Simulation summary

When CrY2LiO6 in P21/c is calculated with r2SCAN + spin-orbit coupling, the orbital moments (spins along [0.47 0 1], Cr) is -0.024 μB and the orbital moments (spins along [1 0 0.20], Cr) is -0.020 μB. We ran r2SCAN meta-GGA on Al2Pd3Sr in Cmcm and found that its states at the Fermi level per eV per atom of its element (Sr 4d) is 0.32, its states at the Fermi level per eV per atom of its element (Pd 4d) is 0.18 and its states at the Fermi level per eV per atom of its element (Al 3p) is 0.49. When AlNi2La2 in C2/c is calculated with r2SCAN meta-GGA, the mean Bader charge (La) is 1.15 e, the mean Bader charge (Ni) is -1.24 e and the mean Bader charge (Al) is 0.20 e. When V4InC3 in P63/mmc is calculated with r2SCAN meta-GGA, the bulk modulus is 220 GPa. When CaZnGeO4 in Cmcm is calculated with r2SCAN meta-GGA, the bulk modulus is 120 GPa. We ran r2SCAN meta-GGA on KRb4Cs3F8 in R-3m and found that its formation energy is -2.85 eV/atom. When MoKO2F3 in Imma is calculated with r2SCAN meta-GGA, the formation energy is -2.67 eV/atom. We ran r2SCAN meta-GGA on BaAu6Sb2 in P4/mmm and found that its shear modulus is 8.0 GPa, its Young's modulus is 23.0 GPa, its Poisson ratio is 0.44, its density is 12.3 g/cm³, its hydrostatic bulk modulus is 65.4 GPa and its universal anisotropy index is 7.4. When Sc3Fe7Co2 in R-3m is calculated with r2SCAN meta-GGA, the volume is 14.1 Å³/atom. We ran r2SCAN meta-GGA on PtRhY2Si4 in Amm2 and found that its mean interband ε2 from 800 to 2500 nm is 27. We ran r2SCAN meta-GGA on LuPt2Si2 in P4/nmm and found that its plasma frequency is 4.99 eV, its rms Fermi velocity is 5.95 ×10⁵ m/s, its resistivity times mean free path is 12.4 ×10⁻¹⁶ Ω m², its lowest plasma frequency is 4.32 eV, its highest plasma frequency is 5.30 eV and its resistivity times mean free path along best axis is 10.7 ×10⁻¹⁶ Ω m². We ran r2SCAN meta-GGA on Y2LiNaS4 in Imma and found that its r2SCAN gap without the coupling is 2.45 eV.